Calculated properties

Task: estimate the optB88-vdW//rev-vdW-DF2 result for incoming N atom adsorbed on Ir(111) with 2.9 PF3 per nm² already on the surface (surface cell area 1.03 nm²) (remark: the same calculation in rev-vdW-DF2 missed its lab check on clean surfaces).
Answer: formation energy (against NH3(g) and H2(g)) 0.55 eV and change in adsorption energy from the clean surface (positive if weaker) 0.04 eV

Task: estimate the r²SCAN+rVV10 result for a short-circuited ZrN(111)/Al0.75Y0.25N(0001)/ZrN(111) capacitor with a wurtzite film and Zr-terminated electrodes (8-cation-layer film, minority cations ordered in zigzag chains, NaCl-type ZrN electrodes strained to the film's lattice, monodomain, sharp interfaces) (remark: not checked against measurements; carriers spilled into the film in r2SCAN+rVV10, so barriers and fields reflect a pinned band edge, not the interface).
Answer: out-of-plane electric field in the film (negative if it opposes the polarization) 9.9 MV/cm

Q: What does HSE06 give for Ca/Mo co-substituted Pca2₁ HfO2 (Ca on 3.12% of cation sites, Mo on 3.12% of cation sites) (zero stress, single Hf30CaMoO64 SQS, single domain, axis 1 ∥ long axis, axis 3 ∥ P (fluorite reference)) (remark: not checked against measurements)?
A: The piezoelectric constant d33 is -1.9 pm/V, the piezoelectric constant d31 is -8.6 pm/V, the piezoelectric constant d32 is -1.5 pm/V, the piezoelectric constant d15 is -5.6 pm/V, the piezoelectric constant d24 is 6.0 pm/V and the piezoelectric constant d33,f of a clamped film (along c) is -4.10 pm/V.

Q: What does HISS give for the Te_Si–Ga_Si pair in c-Si (N↑ − N↓ equivalent to 0 μB at q = +1 and 1 μB at q = 0) (remark: depends on the cell's size)?
A: The mass-weighted displacement ΔQ between the charge states (+1/0) is 0.61 amu^½ Å and the largest displacement of an atom between the charge states (+1/0) is 0.03 Å.

Q: What does HSE06 give for the Ga_i–N_O pair in β-Ga2O3 (charge +1, spin 1/2, on the O site with 3 Ga at a mean 1.87 Å, about Cs symmetry, nucleus: Ga with 4 O at 1.85 to 2.14 Å and 1 Ga at 2.52 Å, part of the defect, 2.52 Å from the atom with the most spin) (remark: this charge is never the stable one; the isotropic part lacks core polarization)?
A: The principal ⁶⁹Ga hyperfine value (smallest in size) is 1123 MHz, the principal ⁶⁹Ga hyperfine value (middle in size) is 1130 MHz and the principal ⁶⁹Ga hyperfine value (largest in size) is 1292 MHz.

Q: What does r²SCAN with a full core hole give for an O atom (neighbours Ga at 1.98 Å (which has 4 O), In at 2.05 Å (4 O), In at 2.06 Å (5 O), Zn at 2.11 Å (4 O); 1.87 Å from the defect) at an O vacancy (charge +2; the missing O was bonded to 3 In and 1 Zn; nearest metals Zn at 2.1 Å, In at 2.3 Å, In at 2.4 Å, In at 2.6 Å and Ga at 3.8 Å) in a-InGaZnO (In:Ga:Zn = 3:1:1) (remark: such values missed their lab check; a learned potential made the glass)?
A: The shift of the onset of the O K-edge absorption (relative to the same atom without the defect) is 0.39 eV and the shift of the centroid of the O K-edge absorption (relative to the same atom without the defect) is -0.14 eV.

Q: What does optB88-vdW//rev-vdW-DF2 give for Sc(Me-amd)Cp2 adsorbed on Al/Sc-terminated Al3Sc(111) precovered with 2.5 CH3CH(CH2)CH3 per nm² (2.03 nm² cell, Me-amd: N,N'-dimethylacetamidinate) (remark: the same calculation in rev-vdW-DF2 missed its lab check on clean surfaces)?
A: The adsorption energy (negative if bound) is -1.64 eV and the change in adsorption energy from the clean surface (positive if weaker) is -0.33 eV.

Task: estimate the r2SCAN result for an O atom (bonded to 2 Ga and 1 Zn; 3.26 Å from the defect) at an O vacancy (charge 0; the missing O was bonded to 3 Ga; nearest metals Ga at 1.3 Å, Ga at 1.8 Å, Ga at 2.9 Å, Zn at 3.4 Å and Ga at 3.5 Å) in amorphous GaZnO_x (Ga/Zn = 2/1) (remark: not checked against measurements; a learned potential made the glass; includes a lasting rearrangement of the glass; with the core hole its sign may differ).
Answer: initial-state O 1s binding-energy shift (relative to its element's mean in the defect-free film) 0.28 eV and initial-state O 1s binding-energy shift (relative to the same atom without the defect) 0.30 eV

Task: estimate the HSE06 on r²SCAN geometries result for a Zn atom (bonded to 4 O; 2.96 Å from the defect) at an O vacancy holding two H (charge +2; as one H on metal and a hydroxyl; the missing O was bonded to 4 Zn; nearest metals Zn at 1.9 Å, Zn at 1.9 Å, Zn at 2.3 Å, Zn at 2.9 Å and Zn at 3.1 Å) in amorphous GaZnO_x (Ga/Zn = 1/5) (remark: such values missed their lab check; a learned potential made the glass).
Answer: quadrupole coupling C_Q of ⁶⁷Zn 32.4 MHz

Task: estimate the HSE06 on r²SCAN geometries result for an O atom (neighbours Zn at 1.89 Å (which has 3 O), Zn at 2.07 Å (4 O), In at 2.29 Å (6 O), In at 2.32 Å (5 O); 2.3 Å from the defect) at an O vacancy (charge 0; the missing O was bonded to 5 Zn; nearest metals Zn at 1.7 Å, Zn at 1.8 Å, Zn at 2.0 Å, Zn at 2.1 Å and Zn at 2.5 Å) in amorphous InZnO_x (In/Zn = 1/2) (remark: such values missed their lab check; a learned potential made the glass; it may ionize in a larger cell).
Answer: quadrupole coupling C_Q of ¹⁷O 2.47 MHz and field-gradient asymmetry η 0.24

Task: estimate the G0W0@ωB97X-D3(BJ)//ωB97X-D3(BJ) result for gaseous SiH2(NMe3) (name: dihydrido(trimethylamine)silicon).
Answer: binding energy of occupied level 1 (counted from the highest, with levels of like energy grouped) 7.3 eV, binding energy of occupied level 2 (counted from the highest, with levels of like energy grouped) 10.6 eV, binding energy of occupied level 3 (counted from the highest, with levels of like energy grouped) 11.4 eV, binding energy of occupied level 4 (counted from the highest, with levels of like energy grouped) 13.9 eV, binding energy of occupied level 5 (counted from the highest, with levels of like energy grouped) 14.2 eV and binding energy of occupied level 6 (counted from the highest, with levels of like energy grouped) 15.0 eV

Q: What does r²SCAN ΔSCF give for the S_O–S_O pair in monoclinic HfO2 (charge +2, on the O site with 3 Hf at 2.04 to 2.14 Å, atom: Hf with 6 O at 2.01 to 2.86 Å and 2 S at 2.42 to 2.49 Å, 2.4 Å from the defect) (remark: such values missed their lab check, which had only other elements; the frozen core may make Hf's shifts 10 to 20% too large)?
A: The core-level Hf 4f binding-energy shift (relative to the perfect crystal) is 0.14 eV, the initial-state part of the Hf 4f shift (relative to the perfect crystal) is 0.38 eV and the final-state (screening) part of the Hf 4f shift (relative to the perfect crystal) is -0.24 eV.